Simulation summary

compound & system & method & remark & result \\
\hline
ferroelectric orthorhombic HfO$_2$ & $\mathrm{Sr_{Hf}}$, M$_{tot}$ = 1 μ_B at q = -1, M$_{tot}$ = 0 μ_B at q = -2 & HISS & one charge is never the lowest (negative U); such barriers missed their lab check, and real ones can be far lower & classical barrier for electron capture at charge state -1 (configuration-coordinate diagram) 1.68 eV; Marcus barrier for electron capture in charge state -1 2.30 eV; activation barrier for capture of a hole at charge -2, Marcus model 0.00 eV \\
GaN & $\mathrm{V_{Ga}}$-$\mathrm{Zn_{Ga}}$ complex, spin magnetic moments of 2 and 1 μB in charge states -2 and -3, respectively, metastable in charge state -3 & DD-r2SCAN & the pair isn't bound at some charges; such barriers missed their lab check, and real ones can be far lower & classical barrier for electron capture at charge state -2 (configuration-coordinate diagram) 0.09 eV; Marcus barrier for electron capture in charge state -2 0.11 eV; activation barrier for capture of a hole at charge -3, Marcus model 1.38 eV \\